P63/mmc Hf(0001) on Fddd SrN6(001) by r2SCAN+rVV10 with HSE06 band edges (remark: this method failed a lab check: a barrier's change between two metals on one substrate) → electron barrier 1.24 eV, hole barrier 3.67 eV
Sc0.8Ti0.2O1.6/4H-SiC stack by r2SCAN with hybrid band edges (remark: a learned potential made the glass; this method failed a lab check: barrier for electrons) → electron barrier 0.250 eV
rhombohedral Sb(0001) on trigonal La2O3(0001) by r2SCAN+rVV10 with HSE06 band edges (remark: this method failed a lab check: a barrier's change between two metals on one substrate) → electron barrier 3.24 eV, hole barrier 2.04 eV
hexagonal VP(10-10) on tetragonal Rb2HgO2(001) by r2SCAN+rVV10 with HSE06 band edges (remark: this method failed a lab check: a barrier's change between two metals on one substrate) → electron barrier 2.66 eV, hole barrier 0.736 eV
single-layer phosphorene/Sc(10-10) by r2SCAN+rVV10 with HSE06 band edges (remark: the sheet didn't stay whole; this method failed a lab check: a barrier's change between two contacts, against spectra) → electron barrier 1.05 eV, hole barrier 0.464 eV
body-centered cubic Nb(110) on columbite-type MgNb2O6(100) by r2SCAN+rVV10 with HSE06 band edges (remark: this method failed a lab check: a barrier's change between two metals on one substrate) → electron barrier 0.761 eV, hole barrier 4.42 eV
face-centered cubic Au(111) on trigonal CaCd2P2(0001) by r2SCAN+rVV10 with HSE06 band edges (remark: this method failed a lab check: a barrier's change between two metals on one substrate) → electron barrier 1.18 eV, hole barrier 0.438 eV
cubic AuZn(100) on cubic MgSe2(100), coincidence cell 2 by r2SCAN+rVV10 with HSE06 band edges (remark: this method failed a lab check: a barrier's change between two metals on one substrate) → electron barrier 1.09 eV, hole barrier 1.58 eV
Fm-3m Pt(111) on Cmc21 Zn2PN3(100) by r2SCAN+rVV10 with HSE06 band edges (remark: this method failed a lab check: a barrier's change between two metals on one substrate) → electron barrier 2.33 eV, hole barrier 1.88 eV
hexagonal La(0001) on rhombohedral ScCl3(0001) by r2SCAN+rVV10 with HSE06 band edges (remark: this method failed a lab check: a barrier's change between two metals on one substrate) → electron barrier 0.701 eV, hole barrier 4.45 eV
TiSi contact on InP(110) by r2SCAN with HSE06 band edges (remark: this method failed a lab check: a barrier's change between two contacts on one III–V crystal; this method failed a lab check: a barrier's change between two nitrides or other such compounds on Si or Ge) → electron barrier 0.207 eV, hole barrier 1.13 eV
P4/mmm FePt(101) on P21/c ZrO2(110) by r2SCAN+rVV10 with HSE06 band edges (remark: this method failed a lab check: a barrier's change between two metals on one substrate) → electron barrier 1.88 eV, hole barrier 3.32 eV
tetragonal Mo2B(101) on cubic GaSb(110) by r2SCAN+rVV10 with HSE06 band edges (remark: this method failed a lab check: a barrier's change between two metals on one substrate) → electron barrier 0.525 eV, hole barrier 0.0894 eV
cubic Pd13Te3(110) on tetragonal CdZnTe2(100) [zincblende (110)] by r2SCAN+rVV10 with HSE06 band edges (remark: this method failed a lab check: a barrier's change between two metals on one substrate) → electron barrier 0.509 eV, hole barrier 1.02 eV
Pnma ZrGe(001) on P-31m InSiTe3(0001) by r2SCAN+rVV10 with HSE06 band edges (remark: this method failed a lab check: a barrier's change between two metals on one substrate) → electron barrier 0.0336 eV, hole barrier 0.840 eV
P63/mmc PtSb(10-10) on I4/m Ga2Te5(101) by r2SCAN+rVV10 with HSE06 band edges (remark: this method failed a lab check: a barrier's change between two metals on one substrate) → electron barrier 0.779 eV, hole barrier 0.716 eV